DFT results

According to scalar-relativistic PBE0, an isolated pair of neutral V and Zr atoms (lowest electronic state found, head-on collision, by centre-of-mass energy) (remark: not checked against measurements) has a distance of closest approach (at 1000 eV) of 0.577 Å and a distance of closest approach (at 3000 eV) of 0.3975 Å.
According to scalar-relativistic ωB97M-V, an isolated pair of neutral Cd and Te atoms (lowest electronic state found, head-on collision, by centre-of-mass energy) (remark: not checked against measurements) has a distance of closest approach (at 1 eV) of 2.121 Å, a distance of closest approach (at 3 eV) of 1.984 Å, a distance of closest approach (at 10 eV) of 1.760 Å, a distance of closest approach (at 30 eV) of 1.513 Å, a distance of closest approach (at 100 eV) of 1.235 Å and a distance of closest approach (at 300 eV) of 0.991 Å.
At the scalar-relativistic Hartree-Fock level, the isolated neutral Al–W diatomic system (energies in the center-of-mass system, collision at zero impact parameter, lowest state found) (remark: not checked against measurements) shows a distance of closest approach (at 300 eV) of 0.786 Å, a distance of closest approach (at 1000 eV) of 0.553 Å and a distance of closest approach (at 3000 eV) of 0.384 Å.
At the scalar-relativistic ωB97M-V level, the isolated neutral W–Pt diatomic system (energies in the center-of-mass system, collision at zero impact parameter, lowest state found) (remark: not checked against measurements; lacks spin-orbit coupling, which matters here) shows a distance of closest approach (at 1 eV) of 1.823 Å, a distance of closest approach (at 3 eV) of 1.758 Å, a distance of closest approach (at 10 eV) of 1.628 Å, a distance of closest approach (at 30 eV) of 1.452 Å and a distance of closest approach (at 100 eV) of 1.219 Å.
At the scalar-relativistic CCSD(T) level, the isolated neutral N–As diatomic system (energies in the center-of-mass system, collision at zero impact parameter, lowest state found) (remark: not checked against measurements) shows a distance of closest approach (at 1 eV) of 1.281 Å, a distance of closest approach (at 3 eV) of 1.243 Å, a distance of closest approach (at 10 eV) of 1.152 Å, a distance of closest approach (at 30 eV) of 1.011 Å, a distance of closest approach (at 100 eV) of 0.800 Å and a distance of closest approach (at 300 eV) of 0.580 Å.
According to scalar-relativistic ωB97M-V, the isolated neutral Mn–Kr diatomic system (energies in the center-of-mass system, collision at zero impact parameter, lowest state found) (remark: not checked against measurements) has a distance of closest approach (at 1 eV) of 2.448 Å, a distance of closest approach (at 3 eV) of 2.017 Å, a distance of closest approach (at 10 eV) of 1.650 Å, a distance of closest approach (at 30 eV) of 1.343 Å, a distance of closest approach (at 100 eV) of 1.043 Å and a distance of closest approach (at 300 eV) of 0.804 Å.
At the scalar-relativistic LDA level, an isolated pair of neutral In and La atoms (lowest electronic state found, head-on collision, by centre-of-mass energy) (remark: not checked against measurements) shows a distance of closest approach (at 1 eV) of 2.194 Å, a distance of closest approach (at 3 eV) of 2.068 Å, a distance of closest approach (at 10 eV) of 1.843 Å, a distance of closest approach (at 30 eV) of 1.578 Å, a distance of closest approach (at 100 eV) of 1.256 Å and a distance of closest approach (at 300 eV) of 0.993 Å.
According to scalar-relativistic LDA, the isolated neutral Li–Cu diatomic system (energies in the center-of-mass system, collision at zero impact parameter, lowest state found) (remark: not checked against measurements) has a distance of closest approach (at 1000 eV) of 0.2632 Å and a distance of closest approach (at 3000 eV) of 0.1553 Å.
According to scalar-relativistic PBE0, the isolated neutral F–Pb diatomic system (energies in the center-of-mass system, collision at zero impact parameter, lowest state found) (remark: not checked against measurements; lacks spin-orbit coupling, which matters here) has a distance of closest approach (at 1 eV) of 1.550 Å, a distance of closest approach (at 3 eV) of 1.499 Å, a distance of closest approach (at 10 eV) of 1.382 Å, a distance of closest approach (at 30 eV) of 1.214 Å and a distance of closest approach (at 100 eV) of 0.976 Å.
At the scalar-relativistic PBE0 level, the isolated neutral Se–Pd diatomic system (energies in the center-of-mass system, collision at zero impact parameter, lowest state found) (remark: not checked against measurements) shows a distance of closest approach (at 1000 eV) of 0.640 Å and a distance of closest approach (at 3000 eV) of 0.4611 Å.
At the scalar-relativistic LDA level, an isolated pair of neutral V and Te atoms (lowest electronic state found, head-on collision, by centre-of-mass energy) (remark: not checked against measurements) shows a distance of closest approach (at 1000 eV) of 0.611 Å and a distance of closest approach (at 3000 eV) of 0.4298 Å.
According to scalar-relativistic r2SCAN, the isolated neutral Co–Re diatomic system (energies in the center-of-mass system, collision at zero impact parameter, lowest state found) (remark: not checked against measurements; r2SCAN's free Co atom has a configuration that isn't the lowest in CCSD(T); lacks spin-orbit coupling, which matters here) has a distance of closest approach (at 1 eV) of 1.697 Å, a distance of closest approach (at 3 eV) of 1.606 Å, a distance of closest approach (at 10 eV) of 1.452 Å, a distance of closest approach (at 30 eV) of 1.271 Å and a distance of closest approach (at 100 eV) of 1.052 Å.
At the scalar-relativistic ωB97M-V level, the isolated neutral As–Se diatomic system (energies in the center-of-mass system, collision at zero impact parameter, lowest state found) (remark: not checked against measurements) shows a distance of closest approach (at 1 eV) of 1.708 Å, a distance of closest approach (at 3 eV) of 1.648 Å, a distance of closest approach (at 10 eV) of 1.511 Å, a distance of closest approach (at 30 eV) of 1.316 Å, a distance of closest approach (at 100 eV) of 1.050 Å and a distance of closest approach (at 300 eV) of 0.816 Å.
According to scalar-relativistic LDA, the isolated neutral Sb–W diatomic system (energies in the center-of-mass system, collision at zero impact parameter, lowest state found) (remark: not checked against measurements; lacks spin-orbit coupling, which matters here) has a distance of closest approach (at 1 eV) of 1.918 Å, a distance of closest approach (at 3 eV) of 1.860 Å, a distance of closest approach (at 10 eV) of 1.722 Å, a distance of closest approach (at 30 eV) of 1.521 Å and a distance of closest approach (at 100 eV) of 1.243 Å.
At the scalar-relativistic Hartree-Fock level, the isolated neutral Mg–Ba diatomic system (energies in the center-of-mass system, collision at zero impact parameter, lowest state found) (remark: not checked against measurements) shows a distance of closest approach (at 1000 eV) of 0.543 Å and a distance of closest approach (at 3000 eV) of 0.3628 Å.
According to scalar-relativistic r2SCAN, the isolated neutral Zn–Mo diatomic system (energies in the center-of-mass system, collision at zero impact parameter, lowest state found) (remark: not checked against measurements) has a distance of closest approach (at 1 eV) of 2.110 Å, a distance of closest approach (at 3 eV) of 1.917 Å, a distance of closest approach (at 10 eV) of 1.630 Å, a distance of closest approach (at 30 eV) of 1.351 Å, a distance of closest approach (at 100 eV) of 1.065 Å and a distance of closest approach (at 300 eV) of 0.825 Å.
At the scalar-relativistic r2SCAN level, the isolated neutral Be–La diatomic system (energies in the center-of-mass system, collision at zero impact parameter, lowest state found) (remark: not checked against measurements; r2SCAN's free La atom has a configuration that isn't the lowest in CCSD(T)) shows a distance of closest approach (at 1 eV) of 1.905 Å, a distance of closest approach (at 3 eV) of 1.703 Å, a distance of closest approach (at 10 eV) of 1.400 Å, a distance of closest approach (at 30 eV) of 1.138 Å and a distance of closest approach (at 100 eV) of 0.836 Å.
According to scalar-relativistic MP2, the isolated neutral B–La diatomic system (energies in the center-of-mass system, collision at zero impact parameter, lowest state found) (remark: not checked against measurements) has a distance of closest approach (at 1000 eV) of 0.4145 Å and a distance of closest approach (at 3000 eV) of 0.2611 Å.
According to scalar-relativistic r2SCAN, the isolated neutral B–Mn diatomic system (energies in the center-of-mass system, collision at zero impact parameter, lowest state found) (remark: not checked against measurements) has a distance of closest approach (at 1 eV) of 1.335 Å, a distance of closest approach (at 3 eV) of 1.244 Å, a distance of closest approach (at 10 eV) of 1.080 Å, a distance of closest approach (at 30 eV) of 0.895 Å, a distance of closest approach (at 100 eV) of 0.683 Å and a distance of closest approach (at 300 eV) of 0.4971 Å.
According to scalar-relativistic ωB97M-V, the isolated neutral Na–Ta diatomic system (energies in the center-of-mass system, collision at zero impact parameter, lowest state found) (remark: not checked against measurements) has a distance of closest approach (at 300 eV) of 0.737 Å, a distance of closest approach (at 1000 eV) of 0.524 Å and a distance of closest approach (at 3000 eV) of 0.3603 Å.
At the scalar-relativistic CCSD(T) level, an isolated pair of neutral F and Si atoms (lowest electronic state found, head-on collision, by centre-of-mass energy) (remark: not checked against measurements) shows a distance of closest approach (at 1 eV) of 1.183 Å, a distance of closest approach (at 3 eV) of 1.148 Å, a distance of closest approach (at 10 eV) of 1.063 Å, a distance of closest approach (at 30 eV) of 0.935 Å, a distance of closest approach (at 100 eV) of 0.750 Å and a distance of closest approach (at 300 eV) of 0.522 Å.
According to scalar-relativistic CCSD(T), the isolated neutral Pd–Ba diatomic system (energies in the center-of-mass system, collision at zero impact parameter, lowest state found) (remark: not checked against measurements; less sure, as one determinant describes the pair poorly) has a distance of closest approach (at 1000 eV) of 0.726 Å.
At the scalar-relativistic ωB97M-V level, the isolated neutral Ru–Lu diatomic system (energies in the center-of-mass system, collision at zero impact parameter, lowest state found) (remark: not checked against measurements) shows a distance of closest approach (at 1 eV) of 1.730 Å, a distance of closest approach (at 3 eV) of 1.664 Å, a distance of closest approach (at 10 eV) of 1.531 Å, a distance of closest approach (at 30 eV) of 1.361 Å, a distance of closest approach (at 100 eV) of 1.139 Å and a distance of closest approach (at 300 eV) of 0.928 Å.
According to scalar-relativistic LDA, the isolated neutral Li–Sc diatomic system (energies in the center-of-mass system, collision at zero impact parameter, lowest state found) (remark: not checked against measurements) has a distance of closest approach (at 1 eV) of 1.675 Å, a distance of closest approach (at 3 eV) of 1.423 Å, a distance of closest approach (at 10 eV) of 1.147 Å, a distance of closest approach (at 30 eV) of 0.907 Å, a distance of closest approach (at 100 eV) of 0.629 Å and a distance of closest approach (at 300 eV) of 0.4176 Å.
According to scalar-relativistic ωB97M-V, the isolated neutral Co–Y diatomic system (energies in the center-of-mass system, collision at zero impact parameter, lowest state found) (remark: not checked against measurements) has a distance of closest approach (at 1 eV) of 1.659 Å, a distance of closest approach (at 3 eV) of 1.560 Å, a distance of closest approach (at 10 eV) of 1.404 Å, a distance of closest approach (at 30 eV) of 1.223 Å, a distance of closest approach (at 100 eV) of 0.997 Å and a distance of closest approach (at 300 eV) of 0.797 Å.
According to scalar-relativistic r2SCAN, the isolated neutral H–Ir diatomic system (energies in the center-of-mass system, collision at zero impact parameter, lowest state found) (remark: not checked against measurements) has a distance of closest approach (at 300 eV) of 0.3732 Å, a distance of closest approach (at 1000 eV) of 0.2244 Å and a distance of closest approach (at 3000 eV) of 0.1307 Å.
At the scalar-relativistic MP2 level, an isolated pair of neutral Li and Tc atoms (lowest electronic state found, head-on collision, by centre-of-mass energy) (remark: not checked against measurements) shows a distance of closest approach (at 1000 eV) of 0.3183 Å and a distance of closest approach (at 3000 eV) of 0.1842 Å.
At the scalar-relativistic Hartree-Fock level, the isolated neutral Cl–Bi diatomic system (energies in the center-of-mass system, collision at zero impact parameter, lowest state found) (remark: not checked against measurements) shows a distance of closest approach (at 300 eV) of 0.879 Å, a distance of closest approach (at 1000 eV) of 0.630 Å and a distance of closest approach (at 3000 eV) of 0.4382 Å.
According to scalar-relativistic Hartree-Fock, the isolated neutral Nb–Tl diatomic system (energies in the center-of-mass system, collision at zero impact parameter, lowest state found) (remark: not checked against measurements; lacks spin-orbit coupling, which matters here) has a distance of closest approach (at 1 eV) of 2.365 Å, a distance of closest approach (at 3 eV) of 2.163 Å, a distance of closest approach (at 10 eV) of 1.881 Å, a distance of closest approach (at 30 eV) of 1.585 Å and a distance of closest approach (at 100 eV) of 1.256 Å.
According to scalar-relativistic ωB97M-V, the isolated neutral N–Ar diatomic system (energies in the center-of-mass system, collision at zero impact parameter, lowest state found) (remark: not checked against measurements) has a distance of closest approach (at 1 eV) of 2.145 Å, a distance of closest approach (at 3 eV) of 1.741 Å, a distance of closest approach (at 10 eV) of 1.207 Å, a distance of closest approach (at 30 eV) of 0.972 Å, a distance of closest approach (at 100 eV) of 0.748 Å and a distance of closest approach (at 300 eV) of 0.536 Å.
According to scalar-relativistic MP2, the isolated neutral N–Kr diatomic system (energies in the center-of-mass system, collision at zero impact parameter, lowest state found) (remark: not checked against measurements) has a distance of closest approach (at 1 eV) of 2.258 Å, a distance of closest approach (at 3 eV) of 1.833 Å, a distance of closest approach (at 10 eV) of 1.328 Å, a distance of closest approach (at 30 eV) of 1.084 Å, a distance of closest approach (at 100 eV) of 0.842 Å and a distance of closest approach (at 300 eV) of 0.616 Å.
According to scalar-relativistic LDA, the isolated neutral O–Hg diatomic system (energies in the center-of-mass system, collision at zero impact parameter, lowest state found) (remark: not checked against measurements) has a distance of closest approach (at 1000 eV) of 0.4974 Å and a distance of closest approach (at 3000 eV) of 0.3357 Å.